First-principles data

DFT (PBEsol) predicts that In5GaAs2P4 [P1] has a mean electron mass of 0.04 m_e.